{"compound": "a-HfO₂ (6.7 OH/nm²)", "system": "Zn atom (in C2H5Zn; bonded to C, and to 2 O of the surface) of the adsorbed product of the step O-H* + ZnEt2 → O-ZnEt* + C2H6, adsorbed at a surface density of 0.84 × 10¹⁴ per cm²", "method": "HSE06 ΔSCF on r²SCAN+rVV10 geometries", "remark": "not checked against measurements; one small patch, and a learned potential made the glass; the product may have lower forms", "core-level Zn 2p3/2 binding-energy shift (relative to Zn bonded to 2 C in gaseous ZnEt2) [eV]": -1.87}